First-principles data

Cs₃Ag₂I (P4/mmm), -3% uniaxial strain along [100] | MACE-MPA-0 (machine-learned potential) | mean atomic volume: 47 A^3/atom